Task: estimate the DFT-r2SCAN result for Ba4AgAu3As2P2 in Imm2.
Answer: formation energy referenced to the P-6m2 phases of Ba2Ag2AsP and Ba2Au2AsP 1.876 meV per atom